Fe2Ge in P-62m
functional: r2SCAN meta-GGA
average volume per atom: 12 Å³ per atom

cubic Ta7Fe17Al8 in #225
functional: r2SCAN meta-GGA
average volume per atom: 12 Å³ per atom

Ru2B3 in R-3m
functional: r2SCAN meta-GGA
net magnetization: 0.0 μB/atom

rhombohedral HfP2S6 in #146
functional: r2SCAN+rVV10
density: 3.43 g/cm3
formation energy ΔE_cp relative to the most competing phases: -23 meV atom⁻¹
cohesive energy (E_coh): 4.37 eV per atom

CuMnS2 in I-42d, (110) surface
functional: r2SCAN meta-GGA
surface energy γ: 0.6 J/m²

YBeVO4 in Pnma
functional: r2SCAN meta-GGA
largest local moment: 1.51 Bohr magnetons
net magnetization: 0.00 T
ferromagnetic stabilization energy relative to the lowest competing magnetic order: -7 meV per magnetic atom

tetragonal Mg2CdZnSe4(102) surface in #121
functional: r2SCAN+rVV10
valence band maximum below the vacuum level: 6.2 eV

orthorhombic Nb5MoInSn in #25
functional: r2SCAN meta-GGA
density: 9.02 g/cm3
formation energy ΔE_cp relative to the most competing phases: 56 meV atom⁻¹
cohesive energy (E_coh): 5.55 eV per atom
density of states at the Fermi level: 1.17 per eV per atom

orthorhombic Ba4Ru3O15 in #36
functional: r2SCAN meta-GGA
compression modulus: 33 GPa

monoclinic NaAl(CN2)2 in #12
functional: B3LYP
average volume per atom: 11 Å³ per atom

orthorhombic Bi3IrO7(131) surface in #63
functional: r2SCAN meta-GGA
surface energy γ: 0.7 J/m²

Mg3H4O in P-3m1
functional: HSE06 hybrid DFT
calculated smallest direct band-gap energy E_g,dir: 5.92 eV